{"formula": "Cu(HSeO3)2·2H2O", "sg": "P21/c", "xc": "r2SCAN+U+rVV10", "H–O nearest-neighbor distance [Å]": 0.98, "Se–O nearest-neighbor distance [Å]": 1.69, "Cu–O nearest-neighbor distance [Å]": 1.93}
{"formula": "FeMn", "sg": "Pmma", "xc": "r2SCAN", "Fe–Fe nearest-neighbor distance [Å]": 2.47, "Mn–Mn nearest-neighbor distance [Å]": 2.55}
{"formula": "ZnCo3La6", "sg": "P21/m", "xc": "r2SCAN", "Co–Co nearest-neighbor distance [Å]": 2.23, "La–Co nearest-neighbor distance [Å]": 2.48, "Co–Zn nearest-neighbor distance [Å]": 2.86}
{"formula": "Ir4Co", "sg": "R-3m", "xc": "r2SCAN", "Co–Ir nearest-neighbor distance [Å]": 2.59, "Ir–Ir nearest-neighbor distance [Å]": 2.70}
{"formula": "Y2Cu6Ga", "sg": "P-3m1", "xc": "r2SCAN", "Cu–Cu nearest-neighbor distance [Å]": 2.45, "Cu–Ga nearest-neighbor distance [Å]": 2.55, "Y–Cu nearest-neighbor distance [Å]": 2.89}
{"formula": "RaCuScS3", "sg": "Cmcm", "xc": "r2SCAN", "Cu–S nearest-neighbor distance [Å]": 2.30, "Sc–S nearest-neighbor distance [Å]": 2.59, "Ra–S nearest-neighbor distance [Å]": 3.21}
{"formula": "SrNi2BiSb", "sg": "P21/m", "xc": "r2SCAN", "Ni–Sb nearest-neighbor distance [Å]": 2.53, "Ni–Bi nearest-neighbor distance [Å]": 2.68, "Sr–Ni nearest-neighbor distance [Å]": 3.21}
{"formula": "NiLa2Si3", "sg": "Fmmm", "xc": "r2SCAN", "Ni–Si nearest-neighbor distance [Å]": 2.28, "La–Si nearest-neighbor distance [Å]": 3.20}
{"formula": "InIrCa2C", "sg": "P4/mmm", "xc": "r2SCAN", "Ir–C nearest-neighbor distance [Å]": 1.94, "Ca–C nearest-neighbor distance [Å]": 2.57, "Ca–In nearest-neighbor distance [Å]": 3.22}
{"formula": "KFr3Te2", "sg": "P-4m2", "xc": "r2SCAN+rVV10", "Fr–Te nearest-neighbor distance [Å]": 3.76, "K–Te nearest-neighbor distance [Å]": 3.76}
{"formula": "orthorhombic BaCl2", "xc": "r2SCAN+rVV10", "Ba–Cl nearest-neighbor distance [Å]": 3.05}
{"formula": "PuLaSr2O6", "sg": "P21/c", "xc": "r2SCAN+U", "Pu–O nearest-neighbor distance [Å]": 2.13, "La–O nearest-neighbor distance [Å]": 2.38, "Sr–O nearest-neighbor distance [Å]": 2.50}
{"formula": "Al3Fe4Cr", "sg": "P4/mmm", "xc": "r2SCAN", "Cr–Fe nearest-neighbor distance [Å]": 2.46, "Fe–Al nearest-neighbor distance [Å]": 2.51}
{"formula": "Ga4Pd3NiLa2", "sg": "P-4m2", "xc": "r2SCAN", "Ni–Ga nearest-neighbor distance [Å]": 2.47, "Pd–Ga nearest-neighbor distance [Å]": 2.47, "La–Ni nearest-neighbor distance [Å]": 3.26}
{"formula": "PuLiRbCl6", "sg": "P-31c", "xc": "r2SCAN+rVV10", "Li–Cl nearest-neighbor distance [Å]": 2.56, "Pu–Cl nearest-neighbor distance [Å]": 2.60, "Rb–Cl nearest-neighbor distance [Å]": 3.23}
{"formula": "NaNp5S8", "sg": "I-4", "xc": "r2SCAN", "Np–S nearest-neighbor distance [Å]": 2.83, "Na–S nearest-neighbor distance [Å]": 2.90}